Calculated properties

According to PET-OMat-S (machine-learned potential), rhombohedral FeNiSi4 [R-3m, No. 166] has a bulk modulus B of 144 GPa.
According to PBE, rhombohedral ScBN2 [R3m, No. 160] (fixed InBN2 cell) has a harmonic average of the effective mass of holes over crystal directions of 0.715 m_e.
At the MACE-MPA-0 (machine-learned potential) level, BaAu4As2 [R-3m] shows a modulus of rigidity (Hill average) of 9.78 GPa, a VRH Young's modulus of 27.65 GPa, an elastic stiffness constant C11 of 80.15 GPa, an elastic stiffness constant C12 of 57.65 GPa, an elastic stiffness constant C13 of 33.59 GPa and an elastic stiffness constant C33 of 78.72 GPa.
According to r2SCAN, chalcopyrite CuGaS2 (+2.4% biaxial strain parallel to (100)) has a ⟨σ_∥⟩ (tension positive) of 2.397 GPa.
According to MACE-MPA-0 (machine-learned potential), KBaHfNbO6 [F-43m] has a v_L (polycrystal) of 6.769 km/s, a v_t (polycrystal) of 3.919 km/s and a θ_D from elastic constants of 535.5 K.
According to Stillinger-Weber (force field), trigonal Zn2Hg4S3Te3 [P3m1, No. 156] has a bulk modulus B of 66 GPa.
At the MACE-MPA-0 (machine-learned potential) level, tetragonal Ca2Cd2O3S [P4/mmm, No. 123] shows a cell volume per atom of 16.3 Å^3/atom.
According to PET-OMAD-S (machine-learned potential), orthorhombic MgNi2AgGe2 [Pmn21, No. 31] ([100], [010] shear strain component = +2.25%) has a strain energy E_s of 0.211 meV atom⁻¹ and a τ_shear of 0.205 GPa.
According to r2SCAN, orthorhombic Nb2O5 [Cmmm, No. 65] (ε_[100] = +0.8%, uniaxial) (remark: doubtful: it includes the strain energy of another functional's geometry) has a strain energy E_s of -1.250 meV atom⁻¹.
At the PET-OMat-S (machine-learned potential) level, cubic Sn3SiC4 [P-43m, No. 215] (under biaxial strain of +1% in the (001) plane, other dimensions fixed) shows a strain energy E_s of 2.966 meV atom⁻¹ and a ⟨σ_∥⟩ (tension positive) of 3.155 GPa.
At the PET-OMAD-S (machine-learned potential) level, tetragonal Sn3Si [P-4m2, No. 115] shows a cell volume per atom of 30.6 Å^3/atom.
At the r2SCAN level, MgCdSn2O6 [R3] (remark: doubtful: it includes the strain energy of another functional's geometry) shows a formation energy of -2.03 eV atom⁻¹.
According to PET-OMat-S (machine-learned potential), RhCo3Ni4Al8 [P4/mmm] has a bulk modulus B of 165 GPa.
According to PBE, hexagonal TiSiC2 [P63mc, No. 186] has a bulk modulus B of 178 GPa.
At the r2SCAN level, tetragonal Zr3SiO8 [P4/mmm, No. 123] shows a cell volume per atom of 10.3 Å^3/atom.
According to PBEsol, trigonal Cs2CuInCl6 [P-3m1, No. 164] has a cell volume per atom of 27.5 Å^3/atom.